With DFT-r2SCAN, we obtain for a Ga atom (neighbours O at 1.84, 1.87, 1.87 and 1.89 Å; nearest metal Ga at 3.09 Å; 4.93 Å from the defect) at an O vacancy holding one H (charge 0; as H on metal; the missing O was bonded to 3 Ga; nearest metals Ga at 1.9 Å, Ga at 2.0 Å, Ga at 3.0 Å, Ga at 3.0 Å and Ga at 3.0 Å) in amorphous Ga2O3 (remark: not checked against measurements; a learned potential made the glass; this method's Ga and In couplings were 30 to 70% too small in two measured radicals; the isotropic part lacks core polarization; this form is never the stable one in HSE06) a Ga-69 isotropic HFCC of 177 MHz, a principal value of A(⁶⁹Ga) with the smallest magnitude of 173 MHz, a ⁶⁹Ga hyperfine coupling A_yy (intermediate-magnitude principal value) of 173 MHz and a ⁶⁹Ga hyperfine coupling A_zz (largest-magnitude principal value) of 184 MHz.

With DFT-HSE06, we obtain for substitutional Hf on the S site in freestanding 2H-WS2 monolayer (remark: not checked against measurements) a formation energy when neutral (from hcp Hf and α-S) of 3.30 eV.

With HISS, we obtain for oxygen vacancy in amorphous indium–zinc oxide (In:Zn atomic ratio 1:1) (162-atom sample no. 6) (remark: a learned potential made the glass; not checked against measurements) a (+2/0) charge transition level below the conduction band minimum, between the most stable site of each charge state of 0.08 eV.

With transition-state theory on rev-vdW-DF2//r2SCAN+rVV10, we obtain for benzoic acid adsorbed on SiOCH model surface of methylated a-SiO2 (2.8 Si-CH3/nm², 1.4 OH/nm²) (1.45 nm² cell, gas at 10 Pa) (remark: not checked against measurements; one patch of a glass that a learned potential made; the slab may have a lower form) a log10 of the equilibrium fractional coverage by the intact molecule at 250 °C, ignoring reactions of -6.9.